Task: estimate the HSE06 hybrid DFT result for a 2D sheet of MgFeClI$_2$Br (remark: doubtful: it includes the strain energy of another functional's geometry).
Answer: energy of mixing from MgFeClBr3 and MgFeClI3 as such sheets -4.957 meV/atom